CoPO4·H2O in C2/c, monoclinic was studied in r²SCAN+U shifted to the HSE06 gap, where its onset of direct absorption at 1 per μm equals 2.89 eV, its theoretical onset above band gap equals 0.08 eV, its onset of direct absorption at 10 per μm equals 2.90 eV, its direct absorption at 589 nm equals 0.00 per μm and its efficiency of an ideal solar cell 0.5 μm thick by direct absorption equals 5.7 %.